Simulation summary

ZnTe (zinc telluride) in #194 by PET-OMAD-S (machine-learned potential) => energy relative to the P63mc (form 1) structure 259.5 meV/atom